Mg3Hf2O7 (space group Cmc21), +3% biaxial strain in the (001) plane by LAK -> directionally averaged hole effective mass (harmonic mean) 0.961 m₀
HfGeN2 (space group P4/mmm) by SevenNet-0 (machine-learned potential) (remark: without LO-TO splitting) -> highest optical phonon frequency at Γ 316 cm-1